| Crystal | Space group | Case | experimental value | Functional | Remark | Net moment [μB/atom] |
|---|---|---|---|---|---|---|
| Ti3Cr2N5 | C2/m, no. 12 | -0.8% (010) biaxial strain | - | GGA-PBE | - | 0.4 |
| cobalt (Co) | Fm-3m, no. 225 | ferromagnetic | Co (fcc, Fm-3m): saturation moment per atom 1.7 μB (bulk phase value) | GGA-PBEsol | - | 1.6 |
| MnFePd2 | I-4m2 | - | - | GGA-PBEsol | not the ground state | 1.9 |
| FePdNi | Imm2 | -3% uniaxial strain along [010], other dimensions held | - | GGA-PBEsol | - | 1.2 |
| LiV4Cd3O12 | R-3, no. 148 | - | - | PBE+U | - | 0.1 |
| manganese selenide (MnSe) | Pmc2_1, no. 26 | uniaxial strain ε = -1% along [100] | - | LDA | - | 0.0 |
| Ca2MnNiO5 | Ima2, no. 46 | - | - | PBE+U | - | 0.1 |
| IrRhCo2 | Cm | - | - | TPSS | - | 0.7 |
| MoReS4 | P-6m2, no. 187 | 1 GPa | - | rVV10 | - | 0.1 |
| CoAgAl2 | P4/mmm, no. 123 | uniaxial strain ε = +1% along [001] | - | LDA | - | 0.1 |
| EuMn2Sb2 | P3m1, no. 156 | 6 GPa | - | PBEsol+U | - | 1.4 |
| CaCo2Si4O12 | C2 | - | - | r²SCAN | - | 0.4 |
| copper gallium oxide (CuGaO2) | P3m1, no. 156 | - | - | r²SCAN | - | 0.1 |
| GdRhGa | Pnma, no. 62 | - | - | PBE+U | - | 2.4 |
| ScBi2FeO6 | R3, no. 146 | - | - | RPBE | - | 0.5 |
| VNbS2Se2 | P3m1, no. 156 | - | - | PBE+D3(BJ) | - | 0.2 |
| Co4B3 | C2/c, no. 15 | uniaxial strain ε = -3% along [010] | - | GGA-PBEsol | - | 0.2 |
| K2Co3Ge5O14 | P-1, no. 2 | - | - | PBE+U | - | 0.4 |
| LiPd2FeO4 | C2/m | +2% biaxial strain in the (010) plane | - | GGA-PBEsol | - | 0.3 |
| La2NiAlO6 | C2/m, no. 12 | - | - | GGA-PBE | - | 0.1 |
| Sr2MnGaF9 | P2_1, no. 4 | - | - | r²SCAN | - | 0.4 |
| La2ScTiO6 | Pm, no. 6 | - | - | WC | - | 0.1 |
| A-type gadolinium oxide | - | +2% (0001) biaxial strain | - | WC+U | - | 2.8 |
| Fe2VO5 | Cmcm, no. 63 | - | - | PBE+U | - | 0.0 |